Simulation summary

1. Mg2SiO4 (P-3m1, #164), +2.4% uniaxial strain along [1-100], other dimensions held: DFT (r2SCAN) εs 8.4; vs observed: unstrained Mg2SiO4 (forsterite, orthorhombic, Pnma): static permittivity = 6.2
2. orthorhombic BaSi2, +0.8% biaxial strain in the (010) plane: DFT (PBEsol) (remark: doubtful) εs 20.3
3. NaZnAsO4 (I-4, #82), -2% uniaxial strain along [100]: DFT (r2SCAN) εs 6.3
4. Sr4PbSe5 (I4/m, #87), on the lattice of Sr4PbS5: DFT (PBEsol) εs 14.9
5. LaGaCO (R-3m): DFT (PBEsol) (remark: doubtful) εs 23.0
6. TaPO5 (P4/nmm), on the lattice of TaSbO5: r2SCAN+D3(BJ) εs 22.3
7. KLiMgS2 (I-4m2, #119): DFT (PBEsol) εs 11.2
8. chalcopyrite BeGeP2: DFT (PBEsol) (remark: doubtful) εs 12.0